Simulation summary

Compound & Functional & Remark & Result \\
\hline
Ru-for-W substitution in a freestanding 2H-phase WS$_2$ monolayer & rev-vdW-DF2 & not checked against measurements & neutral defect formation energy referenced to hcp Ru and bcc W 2.85 eV \\
substrate-free 1L-InSe with one adsorbed Al atom & DFT-HSE06 & depends on the cell's size; the same atoms are lower as another defect; not checked against measurements & neutral defect formation energy referenced to fcc Al 2.26 eV \\
Bi-for-Ga substitution in a freestanding monolayer of GaS & r2SCAN+rVV10 & a lower bound, as the guest's own compounds aren't counted; not checked against measurements & E$_f$(q = 0), Ga-rich, μ_Bi = μ(solid Bi) 2.73 eV; E$_f$(q = 0), S-rich, μ_Bi = μ(solid Bi) 1.27 eV \\
a vacancy of Se in free-standing monolayer PdSe2 (pentagonal) & rev-vdW-DF2 & not checked against measurements & uncharged defect formation energy with solid selenium as the reservoir 1.97 eV; formation energy of the neutral defect under Se-rich conditions 1.97 eV; formation energy of the neutral defect under Pd-rich conditions 1.78 eV \\
Hf-for-Mo substitution in a freestanding 2H-phase MoTe$_2$ monolayer & r2SCAN+rVV10 & not checked against measurements & neutral defect formation energy referenced to hcp Hf and bcc Mo -0.77 eV \\
Fe on S's site in free-standing monolayer 2H-MoS2 & DFT-HSE06 & a hybrid suits the metal reservoir poorly; a lower bound, as the guest's own compounds aren't counted; not checked against measurements & E$_{form}$ of the neutral defect, Mo-rich, Fe reference: bcc bulk 1.91 eV; E$_{form}$ of the neutral defect, S-rich, Fe reference: bcc bulk 3.37 eV \\
O on Se's site beside O on Se's site across the layer in free-standing monolayer 2H-WSe2 & DFT-HSE06 & not checked against measurements & E$_f$(q = 0), O$_2$ gas and solid Se references -2.97 eV \\
N on Se's site in free-standing monolayer 2H-MoSe2 & DFT-HSE06 & a lower bound, as the guest's own compounds aren't counted; not checked against measurements & neutral defect formation energy (Mo-rich, N from N$_2$ gas) 0.74 eV; neutral defect formation energy (Se-rich, N from N$_2$ gas) 1.89 eV \\
substitutional Ge on the B site (Ge_B) in freestanding monolayer h-BN & DFT-HSE06 & depends on the cell's size; not checked against measurements & formation energy when neutral (from diamond-structure Ge and α-B) 4.87 eV \\
free-standing ML β-ZrNCl containing one N_Zr point defect & DFT-HSE06 & not checked against measurements & formation energy when neutral (from N2 gas and hcp Zr) 10.93 eV \\
Au atom adsorbed on the surface of a freestanding 1T-ZrS$_2$ monolayer & r2SCAN+rVV10 & depends on the cell's size; not checked against measurements & neutral defect formation energy referenced to fcc Au 2.08 eV \\
vacancy of Mo in free-standing monolayer MoSSe (Janus 2H) & r2SCAN+rVV10 & not checked against measurements & E$_f$(q = 0), μ_Mo = μ(bcc Mo) 6.64 eV \\
S on the W sublattice in 2D Janus WSSe (2H, free-standing monolayer) & r2SCAN+rVV10 & not checked against measurements & formation energy when neutral (from α-S and bcc W) 5.56 eV \\
Br_Se in free-standing monolayer 1T-HfSe$_2$ & r2SCAN+rVV10 & depends on the cell's size; not checked against measurements & neutral-defect formation energy with μ_Br and μ_Se from solid Br and solid Se 0.13 eV \\
Au_Se in free-standing monolayer 1T-PtSe$_2$ & r2SCAN+rVV10 & depends on the cell's size; not checked against measurements & formation energy when neutral (from fcc Au and solid Se) 2.24 eV \\
CH incorporated substitutionally on the tellurium sublattice of a free-standing GaTe monolayer & r2SCAN+rVV10 & a lower bound, as the guest's own compounds aren't counted; not checked against measurements & neutral formation energy, Ga-rich, with C from graphite and H from H$_2$ gas 1.72 eV; neutral formation energy, Te-rich, with C from graphite and H from H$_2$ gas 2.43 eV \\